Zn 4-mer on clean Si(100) reconstructed p(2×2) with buckled dimers, most stable cluster geometry obtained, surface reaction not included
functional: DFT (PBEsol)
remark: the same calculation in r2SCAN+rVV10 missed its lab check
binding energy per atom against isolated adatoms (positive if bound): 0.11 eV
energy per atom relative to the bulk metal: 0.09 eV
binding energy per atom against free atoms (positive if bound): 1.49 eV
energy to split into adsorbed clusters of 2 and 2 atoms: 0.09 eV

Ir/1T-HfSe$_{2}$ monolayer (single adatom)
functional: r2SCAN+rVV10
remark: this method missed its lab check on barriers; may depend on the cell and k-mesh
hopping diffusion barrier in the easiest direction: 0.414 eV

CHOH(ads) → HCO(ads) + H(ads) on the Rh(100) surface
functional: harmonic transition-state theory on rev-vdW-DF2
remark: this method missed its lab check on barriers; further bonds break past the saddle
log10 of the forward rate constant in s⁻¹ (200 °C): 9.4
log10 of the forward rate constant in s⁻¹ (300 °C): 10.1
log10 of the forward rate constant in s⁻¹ (400 °C): 10.5
log10 of the backward rate constant in s⁻¹ (300 °C, per site at unit coverages): 3.3

polar orthorhombic Hf$_{0.5}$Zr$_{0.5}$O$_{2}$ (space group Pca2_1) with 6.25% of the cations replaced by Al and 3.12% of the anions replaced by H, 0 GPa, one Hf$_{15}$Zr$_{15}$Al$_{2}$O$_{62}$H$_{2}$ quasirandom supercell, spatially uniform +P to −P switching, cross-plane oxygen motion through Pbcm
functional: DFT (PBEsol)
remark: the same calculation in r2SCAN+rVV10 missed its lab check; real films switch at far lower fields
intrinsic coercive field from the path's steepest slope (forward): 16.2 MV/cm
intrinsic coercive field from the path's steepest slope (backward): 15.3 MV/cm

a-SiBCN (8 at.% H, Si$_{28}$B$_{24}$N$_{54}$C$_{8}$H$_{10}$ supercell), reaction B-C + CH3OH → B-OCH3 + H-C of one molecule with one B-C bond, at one 1.6 Å bond picked as typical, with the attacked B bonded to 2 N and 1 C, and the leaving C to 2 B and 2 Si at angles of 92°, 118° and 121° to the bond, before the molecule comes
functional: r2SCAN+rVV10
remark: the glass is a bond-switching model
Bader charge of the attacked B: 2.13 e
Bader charge of the leaving C: -2.61 e

Ta4N5 (I4/m), Bi on N's site, the lowest of the inequivalent sites
functional: DFT (r2SCAN)
remark: not checked against measurements
solution energy (against bulk Bi and N2): 9.29 eV

HfN (Fm-3m), free-standing 1.75 nm thick (110) film, 11 atomic layers
functional: PBEsol on rescaled r2SCAN geometries
largest atomic magnetic moment: 0.24 μB
lowest atomic magnetic moment (negative if opposed to the largest): 0.00 μB
net sum of the atomic magnetic moments (per 22-atom cell): 0.52 μB

Al solute atom at a CSL interface of Cu(111) and W(110), area per solute 1.11 nm², surface cell ratio 10:8, relative rotation 5.3°, residual W strain -0.3% / -2.3%
functional: DFT (PBEsol)
remark: the same calculation in r2SCAN missed its lab check; an idealized interface, with no sites tried inside the W; the conductor would break within itself first
Rice-Wang change in the work of separation per solute atom (negative if embrittling) (solute on the Cu fracture surface): -0.05 eV

reaction Al(EtCp)(CH3)* → Al(CH3)* + (EtCp)* on Al/Ru-terminated RuAl(110)
functional: r2SCAN+rVV10//rev-vdW-DF2
remark: the same calculation in rev-vdW-DF2 missed its lab check; an adsorbate's ring lies on the surface, and has nearly left its metal; the slab's lower magnetic state isn't used
activation barrier from the adsorbed reactant: 0.08 eV

RuSi (Pm-3m), in tension along [211], other stresses relaxed
functional: RPBE
remark: the same calculation in r2SCAN missed its lab check; in r2SCAN an instability sets in before the peak
ideal tensile strength (first peak of the true stress): 19.8 GPa

GaN (gallium nitride), Be$_{Ga}$–As$_{N}$ pair, most stable geometry for each charge state
functional: DD-r2SCAN
remark: not checked against measurements
lowest principal value of the elastic dipole (positive if it expands the crystal) (charge 0): 9.7 eV
middle principal value of the elastic dipole (positive if it expands the crystal) (charge 0): 11.4 eV
highest principal value of the elastic dipole (positive if it expands the crystal) (charge 0): 12.9 eV

the reaction Mo((CH3)3CN)2(N(CH3)2)2* → Mo((CH3)3CN)2(CH3NCH2)(N(CH3)2)* + H* on Mo(321) precovered with 3.0 N(CH3)2 per nm², 1.67 nm² cell
functional: RPBE//rev-vdW-DF2
remark: any barrier to entering the layer is left out; further bonds break past the saddle
energy of the transition state relative to the gas-phase reactant: 7.52 eV

C (Fd-3m), O on C's site next to Sn on C's site, charge -1, spin 1/2, about C1 symmetry, nucleus: C with 4 C at 1.52 to 1.55 Å, 2.3 Å from the atom with the most spin
functional: r2SCAN on HSE06 geometries
remark: in a test radical the isotropic part was over 25% off the all-electron value
isotropic ¹³C hyperfine coupling a: 24.4 MHz
axial ¹³C hyperfine coupling b (A∥ = a + 2b): 2.46 MHz

O at the coincidence interface of Mo(110) with two sheets of graphene, a single solute atom per 1.12 nm², 16:22 in-plane cell ratio, misoriented by 6.2°, graphene strained -0.1%/-2.6%
functional: r2SCAN+rVV10
remark: not checked against measurements; an idealized interface, with no sites tried inside the graphene
free-surface segregation energy from an interstitial site in bulk Mo (negative if bound) (solute on the Mo fracture surface): -4.16 eV

layered hexagonal AlN alloyed with Zn and Hf (8.33% and 8.33% of the cation sublattice, respectively), flat layers imposed, wz (0001) in-plane lattice, ε$_{∥}$ = 0%, 1 SQS, Al$_{40}$Zn$_{4}$Hf$_{4}$N$_{48}$
functional: r2SCAN+rVV10
mean Bader charge of Al: 2.52 e
mean Bader charge of Zn: 1.12 e
mean Bader charge of Hf: 2.33 e
mean Bader charge of N: -2.39 e

a free-standing (111) film of 5 cation layers cut from polar orthorhombic (Pca21) Hf0.5Zr0.5O2, polar axis c, Hf and Zr in alternate planes, with 1 × (O²⁻ added on the positive face and O²⁻ taken off on the negative face) per 45 Å² cell
functional: r2SCAN+rVV10
remark: not checked against measurements; includes the effect of the field from its faces' net charge
excess energy per surface area (mean of both faces, relative to the crystal): 1.656 J/m²
energy relative to the bulk monoclinic (P21/c) phase: 507.8 meV per cation
energy change from the bare film (per pair of charges put on the faces, negative if favorable): -0.036 eV